First-principles data

Zr3Sn (Fm-3m), +3% uniaxial strain along [111] by DFT (PBE) -> density of states within about 0.2 eV of the Fermi energy 1.477 states/eV per atom, mean Fermi velocity ⟨v_F⟩ 2.164 10⁵ m/s, ΔE vs. the undeformed cell 6.964 meV atom⁻¹, uniaxial stress σ (positive in tension) 3.250 GPa